Relaxed structures from a DFT study of Ca on Hf's site next to interstitial H in HfO2 (P21/c)

They can include metastable forms and reference structures, such as a clean host or a free molecule. Learned potentials proposed many of the starting structures, and made any amorphous part.

A periodic cell (CaHHf47O96, charge -1), relaxed in HSE06:
145
Lattice="-4.2463 10.3485 -5.2284 4.2463 10.3485 5.2284 11.134 -5.1742 -5.2284" pbc="T T T"
Hf 7.804 7.509 -8.908
O 6.211 6.411 -7.949
O 6.7 3.901 -7.753
O 6.711 9.056 -7.719
O 3.404 6.871 -7.054
O 8.536 1.702 -7.046
O 8.525 6.886 -7.022
Hf -0.009 7.987 -6.764
Hf 5.111 2.808 -6.743
Hf 5.106 7.98 -6.741
Hf 7.327 0.218 -6.341
Hf 2.196 5.389 -6.326
Hf 7.317 5.362 -6.302
Hf 2.199 10.584 -6.308
Hf 7.348 10.564 -6.305
O 9.057 -0.912 -5.999
O 3.846 4.261 -6.022
O 9.065 4.302 -6.045
O 3.92 9.448 -6.005
O -1.194 9.482 -6.031
O 9.066 9.475 -6.026
O 5.744 1.259 -5.416
O 10.901 11.68 -5.352
O 10.896 -3.851 -5.339
O 10.903 1.323 -5.344
O 0.626 6.508 -5.349
O 5.762 6.545 -5.336
O 10.903 6.509 -5.333
O 0.627 11.694 -5.287
O 5.787 11.677 -5.334
O 6.143 3.949 -5.217
O 1.107 9.011 -5.113
O 6.258 9.034 -5.114
O 8.262 0.944 -4.462
H 8.698 1.821 -4.356
O 8.063 6.005 -4.399
O 2.938 6.065 -4.441
O -2.173 11.197 -4.416
O 2.924 11.188 -4.374
O 8.101 11.236 -4.431
Hf 9.905 -0.306 -4.133
Hf 9.809 4.937 -4.136
Hf 4.646 4.972 -4.146
Hf -0.442 10.134 -4.138
Hf 4.665 10.139 -4.141
Hf 9.806 10.135 -4.145
Hf 9.802 15.301 -4.143
Hf 12.025 2.38 -3.69
Hf 6.901 7.55 -3.708
Hf 12.023 7.536 -3.699
Hf 1.771 7.555 -3.707
Hf 1.765 12.72 -3.691
Hf 6.896 12.724 -3.702
Hf 12.031 12.725 -3.709
Ca 6.751 2.471 -3.641
O 8.816 3.333 -3.484
O 8.621 -1.691 -3.404
O 3.464 3.456 -3.419
O -1.623 8.624 -3.42
O 3.488 8.636 -3.408
O 8.629 8.634 -3.419
O -1.629 13.797 -3.407
O 3.49 13.805 -3.431
O 8.612 13.819 -3.406
O 10.476 11.602 -2.75
O 10.489 1.206 -2.723
O 0.206 6.437 -2.735
O 10.45 6.427 -2.723
O 5.321 6.488 -2.744
O 0.193 11.599 -2.705
O 5.319 11.616 -2.73
O 5.324 16.776 -2.74
O 5.177 1.176 -2.613
O 5.833 -1.279 -2.502
O 0.664 3.928 -2.5
O 11.006 3.922 -2.485
O 0.685 9.096 -2.503
O 5.807 9.112 -2.506
O 10.935 9.097 -2.495
O 0.673 14.267 -2.487
O 5.791 14.269 -2.509
O 5.661 4.034 -2.438
O 2.462 1.744 -1.791
O 12.786 1.708 -1.813
O 2.519 6.889 -1.817
O 7.633 6.903 -1.813
O 12.774 6.873 -1.825
O 2.506 12.079 -1.796
O 7.639 12.051 -1.826
O 2.516 17.243 -1.813
O 7.664 1.681 -1.682
Hf -0.896 2.79 -1.535
Hf 4.218 2.794 -1.515
Hf 9.329 2.777 -1.543
Hf -0.882 7.98 -1.538
Hf 4.24 7.984 -1.535
Hf 9.352 7.98 -1.52
Hf -0.892 13.144 -1.516
Hf 4.232 13.15 -1.532
Hf 1.331 0.212 -1.089
Hf 1.346 5.397 -1.091
Hf 6.437 5.408 -1.09
Hf 11.585 5.381 -1.085
Hf 1.334 10.567 -1.084
Hf 6.468 10.566 -1.086
Hf 1.336 15.74 -1.091
O 3.036 4.303 -0.781
O 8.179 4.326 -0.847
O 13.312 4.295 -0.796
O 3.054 9.483 -0.807
O 8.167 9.457 -0.792
O 3.05 14.654 -0.808
O 4.879 6.512 -0.113
O 10.016 6.517 -0.111
O 4.884 11.679 -0.12
O 0.277 3.812 0.114
O 5.361 3.848 0.14
O 10.483 3.848 0.116
O 0.255 9.014 0.101
O 5.366 9.016 0.11
O 10.524 9.033 0.123
O 0.242 14.191 0.122
O 5.345 14.19 0.114
O 0.245 19.36 0.104
O 2.071 6.047 0.807
O 7.199 6.05 0.805
O 12.34 6.056 0.797
O 2.077 11.22 0.802
O 7.192 11.222 0.803
O 2.074 16.393 0.797
Hf 3.79 4.956 1.093
Hf 8.914 4.958 1.071
Hf 3.796 10.132 1.08
Hf 8.938 10.163 1.102
Hf 3.79 15.31 1.084
Hf 11.147 7.549 1.528
Hf 6.029 7.553 1.527
Hf 6.013 12.722 1.526
O 2.624 8.627 1.806
O 7.744 8.642 1.814
O 2.601 13.813 1.815
O 4.456 6.431 2.496
O 4.431 11.598 2.492
O 4.932 9.096 2.723
Hf 3.358 7.975 3.696

A periodic cell (CaHHf47O96, charge -3), relaxed in HSE06:
145
Lattice="-4.2463 10.3485 -5.2284 4.2463 10.3485 5.2284 11.134 -5.1742 -5.2284" pbc="T T T"
Hf 7.784 7.556 -8.93
O 6.205 6.422 -7.968
O 6.69 3.915 -7.765
O 6.685 9.098 -7.723
O 8.499 1.746 -6.994
O 3.408 6.86 -7.047
O 8.486 6.971 -7.045
Hf 5.108 7.991 -6.754
Hf 5.123 2.804 -6.742
Hf 0.002 7.996 -6.745
Hf 7.344 0.214 -6.279
Hf 2.207 5.394 -6.295
Hf 7.312 5.417 -6.337
Hf 2.211 10.597 -6.317
Hf 7.329 10.581 -6.317
O 9.117 4.49 -6.178
O 9.083 -0.905 -6.074
O 3.852 4.249 -6.008
O 3.92 9.444 -6.003
O -1.2 9.474 -6.002
O 9.06 9.491 -6.017
O 10.977 1.249 -5.356
O 5.687 1.263 -5.429
O 10.904 11.683 -5.356
O 10.888 -3.866 -5.347
O 0.628 6.509 -5.325
O 10.929 6.54 -5.344
O 5.739 6.551 -5.349
O 0.639 11.686 -5.291
O 5.788 11.675 -5.307
O 6.177 3.959 -5.23
O 1.107 9.013 -5.103
O 6.26 9.037 -5.111
H 9.643 2.887 -4.697
O 8.093 0.724 -4.453
O 8.093 6.104 -4.499
O 2.944 6.057 -4.422
O -2.181 11.212 -4.405
O 2.943 11.209 -4.377
O 8.108 11.254 -4.438
Hf 9.788 -0.218 -4.162
Hf 9.757 4.836 -4.188
Hf 9.798 15.296 -4.151
Hf 4.668 4.953 -4.139
Hf -0.457 10.117 -4.107
Hf 4.671 10.137 -4.135
Hf 9.81 10.142 -4.131
Ca 6.922 2.443 -3.706
Hf 11.984 2.378 -3.723
Hf 6.913 7.539 -3.723
Hf 12.01 7.52 -3.701
Hf 1.752 7.554 -3.678
Hf 1.77 12.721 -3.677
Hf 6.895 12.715 -3.696
Hf 12.041 12.734 -3.686
O 8.642 -1.767 -3.428
O 3.462 3.452 -3.418
O -1.625 8.614 -3.396
O 3.487 8.635 -3.409
O 8.613 8.661 -3.397
O -1.626 13.813 -3.416
O 8.602 13.824 -3.401
O 3.469 13.835 -3.343
O 8.476 3.884 -3.05
O 5.335 6.481 -2.759
O 10.47 11.611 -2.752
O 10.437 1.254 -2.726
O 0.207 6.422 -2.71
O 10.466 6.391 -2.732
O 0.195 11.609 -2.711
O 5.316 11.617 -2.718
O 5.327 16.791 -2.705
O 5.217 1.189 -2.629
O 5.846 -1.277 -2.495
O 0.678 3.905 -2.503
O 10.986 3.868 -2.507
O 0.683 9.093 -2.498
O 5.809 9.112 -2.5
O 10.929 9.074 -2.491
O 0.671 14.273 -2.471
O 5.8 14.27 -2.486
O 5.661 4.016 -2.439
O 2.482 1.722 -1.795
O 12.781 1.692 -1.841
O 7.662 6.85 -1.837
O 2.537 6.881 -1.814
O 12.778 6.856 -1.82
O 7.639 12.043 -1.827
O 2.52 12.086 -1.79
O 2.525 17.245 -1.791
O 7.703 1.654 -1.697
Hf -0.887 2.782 -1.536
Hf 4.247 2.781 -1.525
Hf 9.298 2.848 -1.513
Hf 4.251 7.975 -1.539
Hf 9.361 7.962 -1.526
Hf -0.905 13.155 -1.508
Hf 4.231 13.153 -1.502
Hf -0.926 7.988 -1.395
Hf 1.334 0.209 -1.078
Hf 1.362 5.371 -1.093
Hf 6.47 5.375 -1.088
Hf 11.573 5.369 -1.108
Hf 1.336 10.565 -1.089
Hf 6.476 10.557 -1.077
Hf 1.337 15.742 -1.075
O 3.055 4.279 -0.779
O 13.299 4.275 -0.801
O 8.152 9.424 -0.779
O 3.1 9.505 -0.827
O 3.051 14.663 -0.779
O 8.091 4.229 -0.606
O 4.91 6.495 -0.129
O 10.007 6.483 -0.113
O 4.903 11.675 -0.107
O 0.258 3.807 0.099
O 10.48 3.852 0.122
O 5.377 9.005 0.122
O 10.487 8.982 0.116
O 0.427 9.073 0.076
O 0.239 14.209 0.134
O 5.347 14.19 0.13
O 0.239 19.357 0.106
O 5.368 3.839 0.154
O 12.326 6.034 0.784
O 2.108 6.059 0.798
O 7.221 6.091 0.821
O 2.107 11.237 0.799
O 7.204 11.214 0.806
O 2.066 16.385 0.828
Hf 3.798 4.959 1.087
Hf 8.912 4.955 1.13
Hf 3.79 10.122 1.08
Hf 8.961 10.17 1.102
Hf 3.787 15.307 1.113
Hf 11.152 7.534 1.528
Hf 6.043 7.559 1.537
Hf 6.021 12.71 1.532
O 2.624 8.623 1.804
O 7.743 8.667 1.849
O 2.613 13.791 1.806
O 4.472 6.434 2.495
O 4.445 11.585 2.496
O 4.931 9.091 2.736
Hf 3.349 7.965 3.684

A periodic cell (CaHHf47O96, charge -1), relaxed in DD-r2SCAN (22% exact exchange):
145
Lattice="-4.2408 10.328 -5.2028 4.2408 10.328 5.2028 11.0645 -5.164 -5.2028" pbc="T T T"
Hf 7.739 7.497 -8.865
O 6.15 6.398 -7.904
O 6.652 3.897 -7.719
O 6.663 9.04 -7.685
O 8.461 1.719 -6.991
O 3.352 6.878 -6.999
O 8.449 6.893 -6.969
Hf 5.069 2.799 -6.708
Hf -0.027 7.968 -6.729
Hf 5.064 7.962 -6.706
Hf 7.272 0.215 -6.308
Hf 7.263 5.35 -6.271
Hf 2.164 5.376 -6.293
Hf 7.292 10.54 -6.273
Hf 2.167 10.561 -6.276
O 9.01 -0.891 -5.987
O 3.826 4.275 -6.01
O 9.017 4.315 -6.031
O -1.192 9.484 -6.017
O 3.897 9.452 -5.992
O 9.019 9.478 -6.014
O 5.694 1.259 -5.382
O 10.821 -3.841 -5.307
O 10.826 1.322 -5.311
O 0.6 6.498 -5.316
O 5.711 6.533 -5.304
O 10.828 6.497 -5.301
O 0.602 11.673 -5.257
O 5.737 11.656 -5.302
O 10.826 11.659 -5.319
O 6.105 3.938 -5.194
O 1.093 8.992 -5.092
O 6.218 9.013 -5.093
O 8.193 0.921 -4.422
O 2.895 6.031 -4.398
O 7.997 5.974 -4.358
O -2.19 11.153 -4.375
O 8.033 11.193 -4.39
H 8.635 1.792 -4.331
O 2.881 11.144 -4.331
Hf 9.849 -0.302 -4.112
Hf 9.748 4.93 -4.113
Hf 4.614 4.965 -4.123
Hf -0.451 10.117 -4.115
Hf 4.63 10.123 -4.119
Hf 9.748 10.119 -4.124
Hf 9.744 15.275 -4.121
Hf 11.953 2.378 -3.672
Hf 1.75 7.543 -3.688
Hf 6.855 7.539 -3.689
Hf 11.951 7.525 -3.68
Hf 1.744 12.699 -3.673
Hf 6.85 12.702 -3.683
Hf 11.961 12.703 -3.69
Ca 6.707 2.469 -3.625
O 8.776 3.309 -3.481
O 8.582 -1.705 -3.403
O 3.453 3.428 -3.42
O -1.611 8.587 -3.42
O 3.475 8.598 -3.409
O 8.592 8.596 -3.42
O -1.616 13.748 -3.408
O 3.477 13.757 -3.431
O 8.574 13.771 -3.407
O 10.422 1.201 -2.703
O 0.19 6.422 -2.715
O 10.384 6.413 -2.702
O 5.281 6.474 -2.724
O 0.178 11.574 -2.686
O 5.279 11.591 -2.711
O 10.41 11.579 -2.731
O 5.283 16.742 -2.72
O 5.141 1.172 -2.597
O 5.802 -1.273 -2.492
O 0.66 3.922 -2.493
O 10.95 3.918 -2.477
O 0.68 9.081 -2.494
O 5.778 9.096 -2.499
O 10.881 9.081 -2.488
O 0.669 14.241 -2.479
O 5.762 14.243 -2.5
O 5.631 4.03 -2.429
O 12.703 1.726 -1.784
O 2.432 1.76 -1.763
O 2.486 6.897 -1.787
O 7.577 6.91 -1.785
O 12.692 6.879 -1.798
O 7.582 12.048 -1.797
O 2.473 12.078 -1.768
O 2.483 17.23 -1.785
O 7.603 1.704 -1.65
Hf -0.893 2.781 -1.527
Hf 4.195 2.787 -1.506
Hf 9.28 2.77 -1.534
Hf -0.881 7.962 -1.527
Hf 4.216 7.965 -1.526
Hf 9.304 7.961 -1.512
Hf -0.89 13.115 -1.506
Hf 4.208 13.121 -1.523
Hf 1.321 0.209 -1.084
Hf 1.335 5.383 -1.086
Hf 6.402 5.395 -1.084
Hf 11.524 5.369 -1.079
Hf 1.323 10.543 -1.078
Hf 6.431 10.542 -1.08
Hf 1.325 15.706 -1.085
O 8.152 4.339 -0.859
O 3.032 4.315 -0.794
O 13.259 4.308 -0.809
O 3.051 9.487 -0.821
O 8.138 9.458 -0.806
O 3.048 14.647 -0.822
O 4.848 6.501 -0.107
O 9.96 6.507 -0.104
O 4.853 11.659 -0.113
O 0.283 3.802 0.109
O 5.341 3.839 0.136
O 10.439 3.838 0.111
O 0.26 8.995 0.097
O 5.346 8.996 0.105
O 10.479 9.014 0.119
O 0.248 14.162 0.116
O 5.326 14.16 0.109
O 0.25 19.32 0.1
O 2.047 6.013 0.824
O 7.152 6.018 0.821
O 12.269 6.026 0.812
O 2.055 11.178 0.817
O 7.144 11.179 0.818
O 2.052 16.34 0.813
Hf 3.776 4.95 1.089
Hf 8.875 4.952 1.068
Hf 3.782 10.115 1.076
Hf 8.898 10.146 1.097
Hf 3.776 15.283 1.08
Hf 6.002 7.542 1.52
Hf 11.095 7.538 1.522
Hf 5.988 12.7 1.519
O 2.63 8.589 1.779
O 7.725 8.605 1.788
O 2.609 13.765 1.788
O 4.434 6.416 2.49
O 4.412 11.573 2.486
O 4.921 9.08 2.705
Hf 3.353 7.957 3.679

A periodic cell (CaHHf47O96, charge -3), relaxed in DD-r2SCAN (22% exact exchange):
145
Lattice="-4.2408 10.328 -5.2028 4.2408 10.328 5.2028 11.0645 -5.164 -5.2028" pbc="T T T"
Hf 7.718 7.548 -8.896
O 6.145 6.409 -7.933
O 6.641 3.911 -7.742
O 6.634 9.089 -7.7
O 8.417 1.763 -6.954
O 3.358 6.867 -7.003
O 8.404 6.988 -7.002
Hf 5.082 2.797 -6.716
Hf -0.017 7.979 -6.717
Hf 5.066 7.973 -6.73
Hf 7.286 0.211 -6.258
Hf 2.176 5.382 -6.269
Hf 7.262 5.406 -6.321
Hf 2.18 10.573 -6.294
Hf 7.272 10.559 -6.293
O 9.079 4.515 -6.192
O 9.039 -0.871 -6.075
O 3.83 4.262 -6.003
O 3.896 9.445 -5.998
O -1.198 9.479 -5.997
O 9.012 9.494 -6.014
O 5.638 1.265 -5.403
O 10.814 -3.853 -5.324
O 10.903 1.255 -5.326
O 0.601 6.499 -5.298
O 5.689 6.539 -5.328
O 10.853 6.528 -5.319
O 0.614 11.664 -5.268
O 5.737 11.655 -5.283
O 10.829 11.663 -5.331
O 6.143 3.952 -5.216
O 1.093 8.994 -5.089
O 6.22 9.017 -5.099
H 9.518 2.89 -4.721
O 8.034 6.084 -4.481
O 8.019 0.696 -4.418
O 2.903 6.027 -4.389
O -2.2 11.17 -4.371
O 8.04 11.212 -4.406
O 2.902 11.168 -4.344
Hf 9.693 4.834 -4.181
Hf 9.729 -0.209 -4.148
Hf 4.638 4.947 -4.126
Hf -0.467 10.102 -4.091
Hf 4.637 10.12 -4.122
Hf 9.75 10.125 -4.118
Hf 9.738 15.27 -4.139
Ca 6.885 2.443 -3.698
Hf 11.925 2.373 -3.709
Hf 1.73 7.543 -3.665
Hf 6.866 7.527 -3.715
Hf 11.938 7.51 -3.691
Hf 1.749 12.698 -3.665
Hf 6.848 12.694 -3.683
Hf 11.968 12.711 -3.679
O 8.607 -1.785 -3.441
O 3.45 3.428 -3.427
O -1.613 8.573 -3.411
O 3.472 8.6 -3.414
O 8.574 8.626 -3.405
O -1.611 13.765 -3.426
O 8.564 13.777 -3.41
O 3.455 13.786 -3.344
O 8.424 3.888 -3.034
O 10.369 1.259 -2.718
O 0.188 6.41 -2.696
O 10.399 6.377 -2.724
O 5.296 6.467 -2.749
O 0.18 11.586 -2.699
O 5.275 11.591 -2.705
O 10.401 11.587 -2.742
O 5.287 16.758 -2.691
O 5.181 1.186 -2.622
O 5.816 -1.271 -2.495
O 0.673 3.902 -2.502
O 10.928 3.864 -2.51
O 0.678 9.079 -2.496
O 5.78 9.094 -2.501
O 10.875 9.06 -2.491
O 0.667 14.247 -2.471
O 5.771 14.244 -2.483
O 5.632 4.009 -2.44
O 2.452 1.74 -1.776
O 12.702 1.71 -1.819
O 7.611 6.847 -1.824
O 2.504 6.888 -1.792
O 12.693 6.868 -1.798
O 7.585 12.038 -1.808
O 2.485 12.081 -1.765
O 2.492 17.233 -1.768
O 7.646 1.672 -1.678
Hf -0.887 2.776 -1.536
Hf 4.225 2.774 -1.526
Hf 9.251 2.844 -1.508
Hf 9.314 7.941 -1.527
Hf 4.227 7.955 -1.537
Hf -0.904 13.126 -1.508
Hf 4.207 13.123 -1.498
Hf -0.931 7.971 -1.398
Hf 1.323 0.209 -1.08
Hf 1.347 5.359 -1.093
Hf 6.437 5.358 -1.09
Hf 11.51 5.356 -1.111
Hf 1.323 10.54 -1.089
Hf 6.44 10.533 -1.08
Hf 1.326 15.708 -1.077
O 3.051 4.291 -0.8
O 13.246 4.289 -0.825
O 8.121 9.42 -0.799
O 3.091 9.503 -0.844
O 3.049 14.656 -0.799
O 8.059 4.234 -0.609
O 4.881 6.483 -0.131
O 9.95 6.47 -0.114
O 4.872 11.653 -0.107
O 0.262 3.802 0.086
O 5.349 3.827 0.141
O 10.438 3.843 0.111
O 0.415 9.045 0.07
O 5.355 8.985 0.108
O 10.441 8.961 0.101
O 0.243 14.178 0.12
O 5.328 14.16 0.119
O 0.243 19.318 0.092
O 2.089 6.026 0.807
O 12.253 6.002 0.79
O 7.175 6.061 0.832
O 2.082 11.19 0.81
O 7.157 11.172 0.812
O 2.041 16.329 0.837
Hf 8.873 4.948 1.124
Hf 3.788 4.952 1.075
Hf 3.778 10.107 1.068
Hf 8.922 10.153 1.09
Hf 3.773 15.281 1.103
Hf 6.016 7.548 1.523
Hf 11.101 7.523 1.512
Hf 5.996 12.689 1.517
O 2.633 8.585 1.771
O 7.724 8.632 1.818
O 2.621 13.741 1.769
O 4.452 6.42 2.481
O 4.424 11.563 2.483
O 4.922 9.078 2.71
Hf 3.348 7.949 3.66

A periodic cell (CaHHf47O96, charge -1), relaxed in r2SCAN:
145
Lattice="-4.2421 10.3633 -5.2226 4.2421 10.3633 5.2226 11.0983 -5.1817 -5.2226" pbc="T T T"
Hf 7.769 7.518 -8.899
O 6.174 6.418 -7.936
O 6.683 3.91 -7.746
O 6.695 9.071 -7.711
O 8.493 1.725 -7.016
O 3.373 6.903 -7.024
O 8.482 6.916 -6.994
Hf -0.015 8.001 -6.753
Hf 5.093 2.813 -6.732
Hf 5.088 7.995 -6.73
Hf 7.297 0.221 -6.334
Hf 2.178 5.4 -6.319
Hf 7.288 5.372 -6.297
Hf 2.18 10.602 -6.301
Hf 7.317 10.581 -6.299
O 9.045 4.329 -6.055
O 9.039 -0.895 -6.013
O 3.842 4.29 -6.036
O -1.187 9.516 -6.042
O 3.914 9.485 -6.018
O 9.048 9.511 -6.039
O 5.711 1.265 -5.404
O 10.851 -3.854 -5.329
O 10.856 1.328 -5.333
O 0.607 6.521 -5.339
O 10.858 6.52 -5.323
O 5.729 6.556 -5.326
O 0.608 11.714 -5.278
O 5.755 11.696 -5.324
O 10.856 11.7 -5.342
O 6.131 3.952 -5.21
O 1.107 9.023 -5.109
O 6.244 9.043 -5.11
O 8.218 0.921 -4.436
O 8.025 5.995 -4.374
O 2.911 6.052 -4.414
O -2.185 11.192 -4.39
O 8.061 11.231 -4.405
H 8.664 1.801 -4.347
O 2.897 11.183 -4.347
Hf 9.879 -0.308 -4.126
Hf 9.78 4.943 -4.127
Hf 4.632 4.979 -4.138
Hf -0.443 10.147 -4.129
Hf 9.779 10.148 -4.138
Hf 4.649 10.152 -4.133
Hf 9.774 15.322 -4.135
Hf 11.985 2.382 -3.687
Hf 11.984 7.546 -3.696
Hf 1.757 7.564 -3.703
Hf 6.875 7.559 -3.705
Hf 1.753 12.738 -3.688
Hf 6.87 12.74 -3.699
Hf 11.992 12.741 -3.706
Ca 6.724 2.473 -3.639
O 8.797 3.321 -3.495
O 8.606 -1.712 -3.419
O 3.466 3.439 -3.435
O -1.611 8.617 -3.434
O 3.487 8.628 -3.424
O 8.615 8.626 -3.434
O -1.616 13.796 -3.423
O 3.489 13.805 -3.446
O 8.598 13.818 -3.422
O 10.447 1.205 -2.715
O 0.191 6.443 -2.727
O 10.409 6.434 -2.715
O 5.294 6.495 -2.737
O 0.179 11.613 -2.698
O 5.292 11.63 -2.724
O 10.435 11.617 -2.743
O 5.296 16.798 -2.733
O 5.152 1.175 -2.608
O 5.824 -1.277 -2.5
O 0.67 3.936 -2.5
O 10.982 3.933 -2.484
O 0.69 9.112 -2.501
O 5.798 9.128 -2.506
O 10.913 9.112 -2.495
O 0.678 14.29 -2.486
O 5.783 14.292 -2.508
O 5.652 4.042 -2.436
O 12.737 1.732 -1.789
O 2.442 1.766 -1.768
O 2.497 6.92 -1.792
O 7.6 6.934 -1.79
O 12.727 6.902 -1.802
O 2.484 12.118 -1.773
O 7.603 12.09 -1.802
O 2.494 17.289 -1.79
O 7.625 1.709 -1.656
Hf -0.891 2.796 -1.531
Hf 4.208 2.801 -1.509
Hf 9.305 2.785 -1.538
Hf -0.879 7.994 -1.531
Hf 4.23 7.997 -1.53
Hf 9.33 7.994 -1.516
Hf -0.888 13.165 -1.51
Hf 4.222 13.17 -1.527
Hf 1.323 0.214 -1.089
Hf 1.338 5.407 -1.091
Hf 6.418 5.419 -1.089
Hf 11.551 5.392 -1.085
Hf 1.326 10.584 -1.083
Hf 6.446 10.583 -1.086
Hf 1.328 15.765 -1.091
O 8.17 4.353 -0.863
O 3.038 4.33 -0.8
O 13.289 4.323 -0.814
O 3.057 9.519 -0.826
O 8.156 9.49 -0.811
O 3.054 14.697 -0.827
O 4.856 6.524 -0.109
O 9.98 6.53 -0.106
O 4.861 11.699 -0.116
O 0.288 3.815 0.111
O 5.356 3.851 0.138
O 10.465 3.851 0.113
O 0.264 9.025 0.099
O 5.361 9.026 0.108
O 10.507 9.045 0.121
O 0.252 14.209 0.119
O 5.342 14.208 0.112
O 0.254 19.386 0.103
O 2.053 6.035 0.829
O 7.169 6.038 0.826
O 12.297 6.046 0.818
O 2.06 11.216 0.822
O 7.161 11.217 0.823
O 2.057 16.396 0.818
Hf 3.784 4.962 1.095
Hf 8.895 4.964 1.074
Hf 3.79 10.145 1.082
Hf 8.918 10.176 1.103
Hf 3.785 15.331 1.086
Hf 6.011 7.562 1.524
Hf 11.116 7.559 1.526
Hf 5.997 12.739 1.523
O 2.631 8.619 1.784
O 7.738 8.634 1.793
O 2.611 13.812 1.793
O 4.437 6.438 2.498
O 4.415 11.612 2.493
O 4.932 9.111 2.718
Hf 3.357 7.989 3.695

A periodic cell (CaHHf47O96, charge -3), relaxed in r2SCAN:
145
Lattice="-4.2421 10.3633 -5.2226 4.2421 10.3633 5.2226 11.0983 -5.1817 -5.2226" pbc="T T T"
Hf 7.748 7.568 -8.931
O 6.169 6.429 -7.965
O 6.672 3.924 -7.768
O 6.664 9.121 -7.727
O 8.45 1.769 -6.978
O 3.378 6.891 -7.027
O 8.437 7.012 -7.026
Hf 5.089 8.006 -6.754
Hf 5.106 2.81 -6.739
Hf -0.004 8.011 -6.741
Hf 7.312 0.216 -6.282
Hf 2.189 5.405 -6.295
Hf 7.285 5.428 -6.346
Hf 2.193 10.614 -6.319
Hf 7.297 10.6 -6.319
O 9.106 4.529 -6.216
O 9.067 -0.876 -6.099
O 3.847 4.278 -6.029
O -1.192 9.512 -6.022
O 3.913 9.478 -6.022
O 9.041 9.528 -6.038
O 5.657 1.271 -5.424
O 10.859 11.704 -5.353
O 10.843 -3.866 -5.345
O 10.933 1.258 -5.349
O 0.608 6.523 -5.321
O 5.706 6.563 -5.349
O 10.883 6.551 -5.342
O 0.62 11.705 -5.29
O 5.755 11.694 -5.306
O 6.168 3.965 -5.232
O 1.108 9.025 -5.107
O 6.247 9.047 -5.116
H 9.556 2.903 -4.743
O 8.06 6.102 -4.494
O 8.049 0.702 -4.434
O 2.918 6.048 -4.404
O -2.195 11.21 -4.386
O 2.918 11.207 -4.359
O 8.068 11.249 -4.42
Hf 9.761 -0.215 -4.163
Hf 9.723 4.844 -4.199
Hf 9.769 15.317 -4.152
Hf 4.656 4.961 -4.141
Hf -0.46 10.131 -4.106
Hf 4.657 10.15 -4.135
Hf 9.781 10.154 -4.131
Ca 6.9 2.445 -3.711
Hf 11.955 2.378 -3.725
Hf 6.886 7.548 -3.731
Hf 11.97 7.53 -3.706
Hf 1.738 7.564 -3.682
Hf 1.757 12.737 -3.68
Hf 6.868 12.732 -3.699
Hf 11.999 12.749 -3.695
O 8.63 -1.791 -3.455
O 3.464 3.438 -3.442
O -1.615 8.604 -3.425
O 3.484 8.629 -3.43
O 8.597 8.655 -3.421
O -1.612 13.811 -3.441
O 3.468 13.832 -3.362
O 8.588 13.823 -3.425
O 8.449 3.891 -3.055
O 5.309 6.488 -2.761
O 10.427 11.625 -2.753
O 10.393 1.264 -2.73
O 0.19 6.431 -2.709
O 10.425 6.397 -2.737
O 0.181 11.624 -2.711
O 5.288 11.63 -2.718
O 5.299 16.816 -2.705
O 5.193 1.19 -2.634
O 5.837 -1.274 -2.502
O 0.683 3.916 -2.51
O 10.961 3.877 -2.517
O 0.687 9.11 -2.504
O 5.801 9.126 -2.508
O 10.907 9.091 -2.498
O 0.676 14.297 -2.478
O 5.792 14.294 -2.491
O 5.654 4.022 -2.446
O 2.463 1.746 -1.781
O 12.735 1.716 -1.824
O 2.514 6.912 -1.796
O 7.632 6.871 -1.829
O 12.727 6.891 -1.802
O 2.496 12.123 -1.77
O 7.605 12.08 -1.812
O 2.502 17.293 -1.772
O 7.667 1.678 -1.683
Hf -0.884 2.79 -1.539
Hf 4.239 2.788 -1.528
Hf 9.277 2.858 -1.513
Hf 4.24 7.988 -1.541
Hf 9.339 7.973 -1.531
Hf -0.903 13.177 -1.512
Hf 4.221 13.173 -1.503
Hf -0.928 8.001 -1.403
Hf 1.326 0.215 -1.086
Hf 1.351 5.382 -1.099
Hf 6.449 5.385 -1.094
Hf 11.537 5.379 -1.118
Hf 1.326 10.58 -1.095
Hf 6.454 10.574 -1.085
Hf 1.329 15.767 -1.083
O 3.058 4.307 -0.805
O 13.276 4.304 -0.829
O 3.099 9.537 -0.85
O 8.139 9.453 -0.805
O 3.056 14.706 -0.806
O 8.079 4.254 -0.62
O 4.888 6.507 -0.133
O 9.97 6.494 -0.117
O 4.88 11.694 -0.11
O 0.267 3.813 0.089
O 5.365 3.84 0.144
O 10.464 3.855 0.113
O 5.371 9.015 0.111
O 10.468 8.992 0.104
O 0.424 9.077 0.072
O 0.247 14.226 0.123
O 5.343 14.208 0.121
O 0.247 19.384 0.095
O 2.093 6.046 0.813
O 12.281 6.022 0.796
O 7.19 6.081 0.839
O 2.087 11.229 0.815
O 7.174 11.21 0.817
O 2.047 16.386 0.842
Hf 3.796 4.964 1.082
Hf 8.894 4.961 1.128
Hf 3.786 10.137 1.074
Hf 8.943 10.183 1.096
Hf 3.781 15.328 1.108
Hf 11.122 7.544 1.516
Hf 6.025 7.57 1.528
Hf 6.006 12.728 1.521
O 2.635 8.614 1.776
O 7.737 8.662 1.822
O 2.622 13.789 1.775
O 4.455 6.442 2.489
O 4.427 11.602 2.49
O 4.932 9.11 2.723
Hf 3.351 7.981 3.676
